PbCd3SnTe5 [Cm] / PET-OMat-S (machine-learned potential) / V/N: 31.0 Å³ per atom
TaNb2Ge6 [C222], Ta-site Sn (SnTa), 1 in 4 / r²SCAN / energy of substitution: 4.23 eV
RbMgSb(100) surface [P4/nmm], 21.8 Å film / HSE06 / surface energy: 0.42 J/m^2
HfPd4Zn5 [P4/mmm] / PBEsol / V/N: 14.4 Å³ per atom
SrCuZnGe2, (100) thin film, about 9 Å thick (on the ordered crystal's own axes), with In for the outermost Zn / mBEEF / density of states within about 0.2 eV of the Fermi energy: 0.418 states/eV per atom
MgBe2S3 [Cc], (010) surface, 16.4 Å film / PBEsol+D3(BJ) (remark: doubtful: it includes the strain energy of another functional's geometry) / surface energy: 0.92 J/m^2
CuRhF6 [R-3], Rh-site Bi (BiRh), 1 in 4 / rSCAN / total spin magnetic moment of the cell: 8 μB / highest spin magnetic moment among all atomic sites: 0.932 μB
SrMgS2O8 [R-3], neutral O vacancy (VO) (4-fold site), 48-atom cell, from the pure elements / r²SCAN+D4 / E_f: 3.21 eV
Zr5Al2Sn [Fmmm], neutral Sn on the Zr site (SnZr) (14-fold site), 32-atom cell, from the pure elements / HSE06 (remark: doubtful: it includes the strain energy of another functional's geometry) / E_f: -0.06 eV
SrCo2PAs [I4mm] / PBEsol / compression modulus: 84 GPa
ordered Mg0.4Cd0.6S0.8Te0.2 [R3m] / PBEsol (remark: without LO-TO splitting) / highest optical phonon frequency at Γ: 375 cm-1
ordered Hf0.5Zr0.5Pt6Ag [I4/mmm] / PET-OMat-S (machine-learned potential) / transverse sound velocity v_t of the polycrystalline aggregate: 1.997 km s⁻¹ / Θ_D (elastic): 263.8 K